* AgSn2Bi(001) [Cmcm], t_film = 4.3 Å: DFT-LDA work function φ 4.66 eV
* RuZn4(110) [I4/m], t_film = 17.7 Å: DFT (PBEsol) work function φ 3.65 eV
* MnCuGa(11-20) [P-6m2], t_film = 8.1 Å: AM05 work function φ 4.39 eV
* Nb3WMo6(010) [P2_1/m], t_film = 4.5 Å: HSE12s work function φ 4.42 eV
* GdIr2Si2(100) [I4/mmm], t_film = 6.1 Å: HSE06 hybrid DFT (remark: not the ground state) work function φ 4.36 eV
* TaMo6(0001) [R-3m], t_film = 12.7 Å: r2SCAN meta-GGA work function φ 4.02 eV
* AgGa3Al(10-10) [P6_3mc], t_film = 5.1 Å: HSE06 hybrid DFT work function φ 4.17 eV
* VMo4GeSi2(101) [I4/mcm], t_film = 8.6 Å: HSEsol work function φ 4.35 eV
* Al, (0001) film, about 14 Å thick, with Ti for the outermost Al: DFT-LDA work function φ 4.71 eV
* TiAgIn, slab cut parallel to the (11-20) plane, thickness ~9 Å, Hg replacing the outermost Ag atoms: DFT (PBEsol) work function φ 4.41 eV
* TaSnPtS6 [Cm], isolated sheet, 1 layer thick: optB86b-vdW (remark: doubtful) work function φ 5.39 eV
* Zr3RhCo2Ga3(10-10) [P-62m], t_film = 6.0 Å: DFT (PBEsol) work function φ 3.74 eV
* Y3Sc7(110) [C2/m], t_film = 9.0 Å: r2SCAN meta-GGA work function φ 2.97 eV
* TiNbAu(001) [P4/nmm], t_film = 9.2 Å: r2SCAN meta-GGA work function φ 4.53 eV
* MnFeAs(110) [F-43m], t_film = 3.8 Å: DFT (PBEsol) (remark: doubtful) work function φ 4.41 eV
* TiNb2Mo(110) [F-43m], t_film = 9.1 Å: mBEEF work function φ 4.46 eV
* Ce2Si7 [Cmmm], (110) surface, 5.7 Å film: DFT (PBEsol) work function φ 3.99 eV
* kotulskite (PdTe) [P63/mmc], (10-10) surface, 3.6 Å film: DFT (PBEsol) work function φ 4.70 eV
* Co3Pd [I4/mmm], (100) surface, 3.6 Å film: r2SCAN meta-GGA work function φ 4.55 eV
* TaSn2PtSe8 [Pm], isolated sheet, 2 ML: r2SCAN+D3(BJ) work function φ 5.32 eV
* TaRu3Al2(110) [P4/mmm], t_film = 4.3 Å: r2SCAN meta-GGA work function φ 4.70 eV
* Zr4IrPt [P4/mcc], (101) surface, 6.3 Å film: DFT (PBEsol) work function φ 3.84 eV
* AgCd [Pm-3m], (110) surface, 11.7 Å film: DFT (PBEsol) (remark: doubtful: the cells may differ in a second way, such as a distortion that only some of them made, so their differences needn't come from the stated change) work function φ 4.55 eV
* Sc3Te4(001) [C2/m], t_film = 12.6 Å: r2SCAN+D3(BJ)-ATM work function φ 4.63 eV